Compound	Symmetry	System	Method	Remark	Result
Mn5Fe5Ga2	#12	Mo(Fe) center (next to 3 Fe, 3 Ga and 6 Mn), x_Mo = 10%	DFT-PBEsol	doubtful	unit cell dimension a 10.76 Å; b-axis lattice constant 3.577 Å; c-axis lattice parameter 7.899 Å; doped-site bond distance d_avg, averaged over the 12 nearest neighbours 2.584 Å; relative variation of the volume per atom 1.834 %
IrRh2Al3	#123	(110)-oriented surface, 8.4 Å slab	HSE12	doubtful: it includes the strain energy of another functional's geometry	specific surface energy 2.22 J/m²
MgFeCr4O8	#44	neutral H(i) center, 28-atom simulation cell	DFT-HSE06	-	D(E) averaged from about 0.4 eV below to about 0.4 eV above EF 0.001 states/eV per atom; total spin magnetic moment of the cell 7 μB; maximum site-projected spin moment 3.397 μB
orthorhombic perovskite CaZrO3	-	Cd(Zr) center, 1-in-8 replacement	LC-ωPBE	-	calculated gap between the highest occupied and lowest unoccupied levels 5.319 eV; total spin magnetic moment of the cell 2 μB; maximum site-projected spin moment 0.377 μB
YMn2B2	#139	neutral V(Mn) center, 25-atom simulation cell	DFT-HSE06	-	D(E) averaged from about 0.4 eV below to about 0.4 eV above EF 0.281 states/eV per atom; DOS spin polarization near EF 7.76 %; total spin magnetic moment of the cell 20.11 μB; maximum site-projected spin moment 3.053 μB
YSc2Pd4Zn	#166	-	r²SCAN+rVV10	-	D(E) averaged from about 0.4 eV below to about 0.4 eV above EF 0.585 states/eV per atom
WCoPt2	#139	Zr(W) center, 1-in-9 replacement	DFT-PBEsol	-	substitution energy E_sub -2.40 eV
RuAl2	#139	vanadium-on-aluminum substitution, 1-in-18 replacement	DFT-r2SCAN	-	substitution energy E_sub 1.29 eV
Pt4Pd3Al	#12	In(Al) center, 1-in-4 replacement	DFT-HSE06	-	D(E) averaged from about 0.4 eV below to about 0.4 eV above EF 0.742 states/eV per atom
In3Se2	Fdd2	(100) surface, 6.1 Å film	DFT-r2SCAN	-	work function φ 4.70 eV
Ti2Fe	#139	(110)-oriented surface, 12.5 Å slab	HSE12	doubtful: it includes the strain energy of another functional's geometry	specific surface energy 2.46 J/m²
corundum-type Ga2O3	-	Bi(Ga) center, 1-in-16 replacement	r²SCAN+D3(BJ)-ATM	-	substitution energy E_sub 4.13 eV
USn3	#221	(111)-oriented surface, 10.5 Å slab	DFT-PBEsol	not the ground state; doubtful	specific surface energy 0.80 J/m²
TaNb2Ru5	#55	(100)-oriented surface, 5.4 Å slab	DFT-r2SCAN	-	work function φ 4.17 eV
ScNi2AsO6	#146	neutral V(Ni) center (site 2 of 2), supercell size: 40 atoms, reference: pure elements	DFT-HSE06	doubtful: it includes the strain energy of another functional's geometry	E_f 4.75 eV
Al3NP2	#186	neutral Al(P) center (site 2 of 2), supercell size: 48 atoms, reference: pure elements	PET-OMAD-S (machine-learned potential)	-	E_f 3.58 eV
Cd4Hg2S5Se	#156	Bi(Hg) center (next to 1 S and 3 Se), 1-in-6 replacement	vdW-DF-cx	doubtful: the moment doesn't fit the electron count, so bands are partly filled on this k-mesh	calculated largest energy gap near the Fermi level 0.652 eV; calculated gap between the highest occupied and lowest unoccupied levels 0.000 eV
Ga3NPSb	#44	(100)-oriented surface, 5.5 Å slab	DFT (LDA)	-	specific surface energy 0.77 J/m²
ScMnGe	P31m	neutral Sc vacancy, 27-atom cell	DFT-r2SCAN	-	average outward relaxation of the first-neighbor shell around the defect -0.009 Å; max. displacement of host atoms 0.104 Å
alpha-Sn	-	W(Sn) center, 1-in-32 replacement	DFT-r2SCAN	doubtful: a missing or small moment may come from starting with too little spin, or none	D(E) averaged from about 0.4 eV below to about 0.4 eV above EF 0.235 states/eV per atom
Pb3Zn2S5	#12	neutral Pb(Zn) center, 30-atom simulation cell	CAM-B3LYP	-	calculated largest energy gap near the Fermi level 4.139 eV; calculated gap between the highest occupied and lowest unoccupied levels 4.139 eV
TaIr5	#65	(100)-oriented surface, 7.7 Å slab	HSE12s	-	D(E) averaged from about 0.2 eV below to about 0.2 eV above EF 0.731 states/eV per atom
Ta2Mo5	#166	-	DFT (LDA)	-	D(E) averaged from about 0.4 eV below to about 0.4 eV above EF 0.508 states/eV per atom
Ti3RePd10Cu2	#47	-	DFT-PBEsol	-	atomic volume 14.2 Å3/atom